First-principles data

[PW6B95-D3(BJ)//ωB97X-D3(BJ)] vapor-phase oxidative addition (OA) step Mo(CO)5 + SiH4 → MoH(SiH3)(CO)5 (remark: the same calculation in ωB97M-V missed its lab check on transition metals' reaction enthalpies; a species has a lower, rearranged form): enthalpy change from reactants to products at 298 K = -12.7 kJ/mol